Calculated properties

DFT-PBEsol predicts that Al3Ir5 (space group Cmmm, orthorhombic) has a ΔE_f of -0.56 eV atom⁻¹. BEEF-vdW gives Ga3In5Sb8 (space group R3m, rhombohedral) (remark: doubtful: it includes the strain energy of another functional's geometry) a ΔE_f of -0.10 eV atom⁻¹. DFT-PBEsol gives MnFe2Ni (space group I4/mmm) (remark: doubtful) a ΔE_f of -0.03 eV atom⁻¹. DFT (LDA) gives AlIn2MgSr2 (space group Cm, monoclinic) (remark: doubtful: it includes the strain energy of another functional's geometry) a ΔE_f of -0.39 eV atom⁻¹. PET-MAD-S 1.6 (machine-learned potential) gives Se3Te4Zn7 (space group R3m, rhombohedral) a ΔE_f of -0.69 eV atom⁻¹. DFT-HSE06 predicts that CaCoFeP2 (space group I-4m2, tetragonal) has a ΔE_f of -0.55 eV atom⁻¹. rSCAN predicts that C4Hf2SnTi (space group P3m1, trigonal) has a ΔE_f of -0.20 eV atom⁻¹. r2SCAN+SOC predicts that KP2Pd2 (space group I4/mmm, tetragonal) has a ΔE_f of -0.50 eV atom⁻¹. r2SCAN+rVV10 predicts that Cu3Mo (space group Pmmm, orthorhombic) has a ΔE_f of 0.25 eV atom⁻¹. DFT (LDA) predicts that Ir3Ru3W2 (space group Amm2, orthorhombic) (remark: doubtful: it includes the strain energy of another functional's geometry) has a ΔE_f of -0.28 eV atom⁻¹. DFT-PBEsol gives Zn2STe (space group R3m) a ΔE_f of -0.54 eV atom⁻¹. DFT-PBEsol gives Zn3PCl3 (space group Pm) a ΔE_f of -0.82 eV atom⁻¹. AM05 gives Ga2Mg2SrZn2 (space group R-3m, rhombohedral) (remark: doubtful: it includes the strain energy of another functional's geometry) a ΔE_f of -0.28 eV atom⁻¹. DFT-PBEsol gives HNaSe (space group R3m, rhombohedral) a ΔE_f of -0.58 eV atom⁻¹. Experiment gives HNaSe (phase not stated) a formation enthalpy of -27.8 kcal/mol (298 K). optB88-vdW gives KAgCdSeS (space group P-1) a ΔE_f of -0.80 eV atom⁻¹. RPA@r2SCAN predicts that Al2NiTi (space group P4/mmm, tetragonal) has a ΔE_f of -0.47 eV atom⁻¹. PET-OMat-S+D3(BJ) (machine-learned potential) predicts that Br4CsRb (space group C2/m, monoclinic) has a ΔE_f of -1.51 eV atom⁻¹. PET-OMat-S (machine-learned potential) gives C2GeNb4Si (space group P-6m2, hexagonal) a ΔE_f of -0.57 eV atom⁻¹. SOGGA predicts that Au2Zn4GeSi (space group P-6m2) has a ΔE_f of 0.10 eV atom⁻¹. vdW-DF gives Mg2Y2AgAu3 (space group I4mm) a ΔE_f of -0.64 eV atom⁻¹. DFT-PBEsol predicts that Ge4SiSn7 (space group P3m1, trigonal) has a ΔE_f of 0.09 eV atom⁻¹. DFT (LDA) gives HgMgS4Zn2 (space group R3m, rhombohedral) a ΔE_f of -0.86 eV atom⁻¹. BEEF-vdW gives Al2BGaP4 (space group Pmm2, orthorhombic) a ΔE_f of -0.39 eV atom⁻¹. DFT-HSE06 predicts that B2Co2Mg (space group I4/mmm, tetragonal) (remark: doubtful: it includes the strain energy of another functional's geometry) has a ΔE_f of -0.06 eV atom⁻¹. rVV10 gives FIO2 (space group Cc, monoclinic) a ΔE_f of -0.86 eV atom⁻¹. N12 gives CaRuZn (space group Imma, orthorhombic) a ΔE_f of -0.09 eV atom⁻¹. DFT-r2SCAN gives Mo2TaTi2 (space group R-3m, rhombohedral) a ΔE_f of -0.14 eV atom⁻¹. SevenNet-l3i5 (machine-learned potential) gives Zn2GaAl2 (space group P-3m1) a ΔE_f of 0.09 eV atom⁻¹. DFT-HSE06 predicts that Ge4MoW (space group Cmmm, orthorhombic) (remark: doubtful: it includes the strain energy of another functional's geometry) has a ΔE_f of -0.06 eV atom⁻¹. PET-OMAD-S (machine-learned potential) predicts that InLaSe2 (space group Amm2, orthorhombic) has a ΔE_f of -1.34 eV atom⁻¹. rSCAN predicts that HfO3Sn (space group R3m, rhombohedral) (input structure in space group R3c) has a ΔE_f of -2.71 eV atom⁻¹. PET-OMat-S (machine-learned potential) gives Hf2Mg3Ni6Zr (space group Immm, orthorhombic) a ΔE_f of -0.35 eV atom⁻¹.